Calculated properties

Within r2SCAN + spin-orbit coupling + Boltzmann transport with a constant mean free path, Pd7P3 in R-3 (r2SCAN structure) (remark: the same calculation in r2SCAN missed its lab check; the mean Hall coefficient's sign depends on the scattering that is assumed) is found to have a weak-field ordinary Hall coefficient at 295 K with the magnetic field along the a axis of 0.032 ×10⁻¹⁰ m³/C, a low-field ordinary Hall coeff. (295 K, B ∥ c, n-type negative) of 2.59 ×10⁻¹⁰ m³/C and a direction-averaged ordinary low-field Hall coefficient R_H at 295 K (negative for electrons) of 0.885 ×10⁻¹⁰ m³/C.
AlCuY in P-62m, #189 (r2SCAN structure) was studied in HSE06 + Boltzmann transport with a constant relaxation time (remark: the same calculation in r2SCAN missed its lab check on Hall coefficients for a constant mean free path), where its weak-field ordinary Hall coefficient at 295 K with the magnetic field along the a axis equals 1.59 ×10⁻¹⁰ m³/C, its low-field ordinary Hall coeff. (295 K, B ∥ c, n-type negative) equals 4.97 ×10⁻¹⁰ m³/C and its direction-averaged ordinary low-field Hall coefficient R_H at 295 K (negative for electrons) equals 2.72 ×10⁻¹⁰ m³/C.
CsCl-type CdLu was studied in r2SCAN + Boltzmann transport with electron-phonon scattering (remark: this method missed its lab check on Hall coefficients for a constant mean free path), where its ordinary Hall effect (OHE) coefficient at 295 K (weak field, negative for electrons) equals -0.354 ×10⁻¹⁰ m³/C and its Hall mobility limited by electron-phonon scattering at T = 295 K equals 2.3 cm²/(V s).
LuPd2Sn in Fm-3m (r2SCAN structure) was studied in PBEsol + Boltzmann transport with a constant mean free path (remark: the same calculation in r2SCAN missed its lab check), where its ordinary Hall effect (OHE) coefficient at 295 K (weak field, negative for electrons) equals 3.43 ×10⁻¹⁰ m³/C.
Rb2SbBr6 in Fm-3m, #225 (r2SCAN structure) was studied in HSE06 + Boltzmann transport with a constant mean free path (remark: the same calculation in r2SCAN missed its lab check; without dispersion, so weakly bound layers or chains may lie too far apart), where its ordinary Hall effect (OHE) coefficient at 295 K (weak field, negative for electrons) equals -5.70 ×10⁻¹⁰ m³/C.
Within LAK + Boltzmann transport with a constant mean free path, NiNbB in Cmcm, #63 (r2SCAN structure, axes c < a < b) (remark: the same calculation in r2SCAN missed its lab check; the mean Hall coefficient's sign depends on the scattering that is assumed; so anisotropic that a polycrystal's value can lie far from the mean) is found to have a weak-field ordinary Hall coefficient at 295 K with the magnetic field along the a axis of -0.836 ×10⁻¹⁰ m³/C, a weak-field ordinary Hall coefficient at 295 K with the magnetic field along the b axis of 3.58 ×10⁻¹⁰ m³/C, a low-field ordinary Hall coeff. (295 K, B ∥ c, n-type negative) of -1.85 ×10⁻¹⁰ m³/C and a direction-averaged ordinary low-field Hall coefficient R_H at 295 K (negative for electrons) of 0.298 ×10⁻¹⁰ m³/C.
Within HSE06 + Boltzmann transport with a constant mean free path, NiMoP8 in P-31c, #163 (r2SCAN structure) (remark: the same calculation in r2SCAN missed its lab check; its Fermi surface is small, so slight doping could change this greatly; this method found a gap on its coarse mesh, which may be false; the mean Hall coefficient's sign depends on the scattering that is assumed) is found to have a weak-field ordinary Hall coefficient at 295 K with the magnetic field along the a axis of 33.5 ×10⁻¹⁰ m³/C, a low-field ordinary Hall coeff. (295 K, B ∥ c, n-type negative) of 134 ×10⁻¹⁰ m³/C and a direction-averaged ordinary low-field Hall coefficient R_H at 295 K (negative for electrons) of 67.0 ×10⁻¹⁰ m³/C.
MAX-phase GaNb2C (r2SCAN structure) was studied in r2SCAN + spin-orbit coupling + Boltzmann transport with a constant mean free path (remark: the same calculation in r2SCAN missed its lab check; a component's sign depends on the scattering that is assumed; so anisotropic that a polycrystal's value can lie far from the mean), where its weak-field ordinary Hall coefficient at 295 K with the magnetic field along the a axis equals -0.959 ×10⁻¹⁰ m³/C, its low-field ordinary Hall coeff. (295 K, B ∥ c, n-type negative) equals 1.25 ×10⁻¹⁰ m³/C and its direction-averaged ordinary low-field Hall coefficient R_H at 295 K (negative for electrons) equals -0.221 ×10⁻¹⁰ m³/C.